Computed values

| compound | space group | system | method | result |
|---|---|---|---|---|
| rhombohedral TaMo$_{6}$ | R-3m | +1% biaxial strain parallel to (0001) | HSE06 | density of states N(E) averaged over approximately E$_{F}$ ± 0.2 eV 0.342 states/eV per atom; energy relative to the unstrained structure 4.329 meV atom⁻¹; mean in-plane normal stress in the tension-positive convention 4.344 GPa |
| rhombohedral CsLi$_{2}$P | R-3m | - | PBEsol+D3(BJ) | compression modulus 25 GPa |
| WNb | P42/mmc | - | PET-OMat-S (machine-learned potential) | average volume per atom 17.5 A^3/atom |
| tetragonal CsLiZnS$_{2}$ | I-4m2 | - | PBEsol+U | average volume per atom 22.1 A^3/atom |